Q: What does r2SCAN give for Si30BC28N (space group P3, trigonal) (temperature: 300, carriers: electrons, doping: 19)?
A: The μe (AMSET, 300 K, second-best axis) is 1837 cm² V⁻¹ s⁻¹, the fraction of electron scattering due to polar phonons in the pure crystal at 300 K is 57 %, the polar optical phonon scattering rate of electrons in the pure crystal at 300 K is 1.5 per ps, the μn from AMSET at 300 K and 10¹⁹ electrons/cm³ is 141 cm² V⁻¹ s⁻¹, the σ (AMSET, ne = 10¹⁹ cm⁻³, T = 300 K) is 226 S/cm and the peak n-type thermoelectric power factor S²σ at 300 K along the most favorable axis, from AMSET is 39.2 μW/(cm K²).

Q: What does HSE06 give for V5MnNa18Cl36 (space group P-1, triclinic)?
A: The D_calc is 2.39 g/cm^3 and the energy relative to the most stable decomposition products is 25 meV/atom.

Q: What does r2SCAN+U give for FeLiSb2O7 (space group C222_1, orthorhombic)?
A: The formation energy from the elements is -1.76 eV per atom.

Q: What does r2SCAN give for the (001) surface of Sr2SiO4 (space group Pnma) (remark: from the mean of two faces 0.4 eV apart; about 1.9 eV more on a face of like energy)?
A: The semilocal ionization energy is 4.50 eV and the depth of the conduction band minimum below the vacuum level in semilocal DFT is 0.40 eV.

Task: estimate the r2SCAN+U, at the ground state's structure result for AlLaBr6 (space group P-1, triclinic).
Answer: estimated energy separation from the Ce³⁺ 5d state to the conduction band minimum 0.82 eV

Q: What does r2SCAN give for SnWO4 (space group Pnna)?
A: The D_calc is 7.36 g/cm^3, the energy relative to the most stable decomposition products is 2 meV/atom and the cohesion energy is 5.79 eV per atom.

Task: estimate the r2SCAN+rVV10 result for HgSn9Se18 (space group C2/m).
Answer: formation energy from the elements -0.41 eV per atom

Task: estimate the r2SCAN result for alpha-MoSi2(001) surface (space group I4/mmm, tetragonal).
Answer: work function Φ 4.58 eV
Experimentally, MoSi2 (I4/mmm) has a work function of 4.5 eV.

Q: What does r2SCAN give for SnSi9(20-1) surface (space group P2_1, monoclinic)?
A: The surface energy σ is 1.20 J m⁻².

Task: estimate the r2SCAN+rVV10 result for KTlInAlTe4 (space group P4/nbm).
Answer: modulus of elasticity in shear 16 GPa and Young's modulus E 39 GPa

Q: What does r2SCAN+U give for Mo3Mn2Cu2O12 (space group P2_12_12_1, orthorhombic)?
A: The largest site-resolved magnetic moment is 4.20 μB, the net magnetization is 0.00 T and the energy advantage of parallel spin alignment over the best alternative arrangement is -37.1 meV per magnetic atom.

Q: What does r2SCAN give for Al2CoMn (space group R-3m, rhombohedral)?
A: The bulk modulus B0 is 133 GPa.